Simulation summary

We ran r2SCAN meta-GGA on F-43m GaP with [Si_P] = 1.5×10²¹ cm⁻³ (6.25% of P sites) (neutral dopants in a periodic supercell, lattice constants fixed at the undoped r2SCAN values, -43m site symmetry) (remark: not checked against measurements) and found that its average Si nearest-neighbor distance is 2.365 Å, its shift of Si away from its nominal lattice site is 0.00 Å and its average bond length of the replaced host atom before doping is 2.361 Å.